DFT results

HSE predicts that LuSF (R-3m) (+2.25% shear strain between [0001] and [11-20]) has a calculated Eg of 3.4 eV.

GGA-PBEsol gives CdGa4Se7 (C2/c) (remark: doubtful: the gap is so narrow that the bands may be crossed or inverted) a calculated Eg of 0.1 eV.

r²SCAN gives LiNbO3-type ZnGeO3 (R3c) (under biaxial strain of -2.4% in the (11-20) plane) a calculated Eg of 2.7 eV.

TPSS gives Pb3Cd3SSe5 (P3m1) a calculated Eg of 0.5 eV.

vdW-DF2 predicts that WMoC (Pca21) (-0.8% uniaxial strain along [001]) has a calculated Eg of 0.0 eV.

PBE0 predicts that CdHg3ZnSe5 (Imm2) has a calculated Eg of 1.1 eV.

vdW-DF-cx predicts that LaCuZn2Si (Imm2) (in the LaAuZn2Si lattice) has a calculated Eg of 0.0 eV.

PBEsol+SOC gives NbPSe (P4/nmm) (on the lattice of UPSe) a calculated Eg of 0.0 eV.

GGA-PBEsol gives ScAgZnAl (F-43m) a calculated Eg of 0.0 eV.

HSE predicts that Lu2S2Te (Immm) (in the In2S2Te lattice) has a calculated Eg of 1.9 eV.

sX-LDA predicts that K4Na2SbBi (P-6m2) has a calculated Eg of 0.3 eV.

N12-SX predicts that CrBrI2 (Cmcm) (remark: not the ground state) has a calculated Eg of 2.0 eV.

r2SCAN0 gives Ti2Pd2InSb (Ama2) (P = 2.5 GPa) a calculated Eg of 1.5 eV.

r2SCAN-L gives CaPtN (P42/mmc) (on the lattice of BaPtN) a calculated Eg of 0.0 eV.

DD-PBE0 predicts that C10H6O6 (C2/c) (P = 1.5 GPa) has a calculated Eg of 4.6 eV.

GGA-PBEsol predicts that CrNi3S4 (P-43m) has a calculated Eg of 0.0 eV.

HSE03 gives WV3O8 (P2/m) a calculated Eg of 0.0 eV.

PBEsol+DMFT gives SrAuNiBiSb (P4/nmm) a calculated Eg of 0.0 eV.

LDA gives RhIrNi2Al4 (Pmm2) a calculated Eg of 0.0 eV.

r²SCAN gives TiNbMo14 (Cmmm) (under uniaxial strain of +1.5% in the [001] direction) a calculated Eg of 0.0 eV.

LDA gives Ta5AgIn4 (P4/mmm) (P = 8 GPa) a calculated Eg of 0.0 eV.

optB86b-vdW gives Mg2CoPN4 (I-42m) a calculated Eg of 0.0 eV.

mBJ predicts that FeC4O4 (Ibam) has a calculated Eg of 2.9 eV.

LDA predicts that Bi4As3Se (Pm) has a calculated Eg of 0.0 eV.